MoPt2-type VPt2 (space group Immm), -1.5% biaxial strain in the (010) plane
functional: r2SCAN
longest V–X distance (X = first-shell neighbor): 2.787 Å
strain component in the direction normal to (010): 1.758 %